Simulation summary

Crystal, Space group, Theory, Result
rhombohedral Li8NpO6, R-3, r²SCAN, magnetic moment on the neptunium atom 2.60 μ_B
monoclinic CrEuF5, P2_1/c, r²SCAN+U, magnetic moment on the europium atom 6.46 μ_B; magnetic moment on the chromium atom 2.65 μ_B
orthorhombic CoFe2P2Rh, Pmc2_1, r²SCAN, magnetic moment on the cobalt atom 0.46 μ_B; magnetic moment on the rhodium atom 0.13 μ_B
orthorhombic Ga5MnV, Cmmm, r²SCAN, magnetic moment on the vanadium atom 0.21 μ_B; magnetic moment on the manganese atom 3.01 μ_B
monoclinic Br9Cs3Pu2Rb, C2/m, r²SCAN+U, magnetic moment on the plutonium atom 5.16 μ_B
tetragonal F8Li2UY, I-4, r²SCAN+U, magnetic moment on the uranium atom 2.53 μ_B
rhombohedral CuNiPd2, R-3m, r²SCAN, magnetic moment on the nickel atom 1.07 μ_B; magnetic moment on the palladium atom 0.17 μ_B
BaGa2UCl8, Pmmm, r²SCAN+rVV10, magnetic moment on the uranium atom 1.91 μ_B
YbCd4O(BO3)3, Cm, r²SCAN, magnetic moment on the ytterbium atom 0.93 μ_B
rhombohedral AlCr2MnSe6, R3, r²SCAN, magnetic moment on the manganese atom 3.97 μ_B; magnetic moment on the aluminum atom 0.05 μ_B
Ti12In3Sn, Pmmm, r²SCAN, magnetic moment on the tin atom -0.05 μ_B
cubic Eu3NPb, Pm-3m, r²SCAN+rVV10, magnetic moment on the europium atom 6.54 μ_B; magnetic moment on the lead atom -0.15 μ_B; magnetic moment on the nitrogen atom -0.30 μ_B
rhombohedral Ti2V2W3, R-3m, r²SCAN, magnetic moment on the titanium atom 0.46 μ_B; magnetic moment on the vanadium atom 1.08 μ_B
monoclinic K3PuS6Y2, C2/m, r²SCAN+rVV10, magnetic moment on the plutonium atom 4.72 μ_B
Rb3ThNp3Se8, C2/m, r²SCAN+rVV10, magnetic moment on the thorium atom 0.04 μ_B
monoclinic Br8NpSrTl2, P2/m, r²SCAN+rVV10, magnetic moment on the neptunium atom 2.97 μ_B
tetragonal Co4Zn5, I4/mmm, r²SCAN, magnetic moment on the cobalt atom 1.70 μ_B
tetragonal GaO6PYb2, I4/m, r²SCAN, magnetic moment on the ytterbium atom 0.14 μ_B
triclinic Cs2N4NiO12, P-1, r²SCAN+U, magnetic moment on the nickel atom 1.68 μ_B
RbPuSnTe3, P21/m, r²SCAN+rVV10, magnetic moment on the plutonium atom 4.96 μ_B
monoclinic Br6Na3Np, P2_1/c, r²SCAN+U, magnetic moment on the neptunium atom 3.77 μ_B
Sc4MnGa3, R-3m, r²SCAN, magnetic moment on the manganese atom 3.98 μ_B
rhombohedral AmBa3MnS6, R-3c, r²SCAN+rVV10, magnetic moment on the manganese atom 3.81 μ_B; magnetic moment on the americium atom 5.86 μ_B; magnetic moment on the sulfur atom -0.06 μ_B
monoclinic Eu2O6TaYb, C2/m, r²SCAN, magnetic moment on the europium atom 6.58 μ_B; magnetic moment on the ytterbium atom -0.59 μ_B